First-principles data

compound	symmetry	case	method	remark	surface energy [J/m²]
MgSc5Ni4	P4/mmm	(110) surface, 4.5 Å film	SevenNet-0 (machine-learned potential)	-	1.0
MgCd2HgTe4	R3m	(11-20) surface, 11.5 Å film	PET-OMat-S (machine-learned potential)	-	0.2
MgNi2P2(100)	I4/mmm	slab thickness = 11.5 Å	DFT-HSE06	doubtful: it includes the strain energy of another functional's geometry	1.1
Nb5Mo4Co(110)	P4/mmm	slab thickness = 6.8 Å	DFT-r2SCAN	-	2.6
MgZrZn2(110)	P4/mmm	slab thickness = 6.5 Å	r²SCAN+SOC	-	1.3
Ti2NbAl5(100)	I4/mmm	slab thickness = 5.9 Å	HISS	doubtful: it includes the strain energy of another functional's geometry	2.0
LiCrGe2O6	C2/c	(001) surface, 10.2 Å film	DFT-PBEsol	-	1.2
Y2LuScO6	P-6m2	(11-20) surface, 5.4 Å film	HSEsol+SOC	doubtful: it includes the strain energy of another functional's geometry	1.5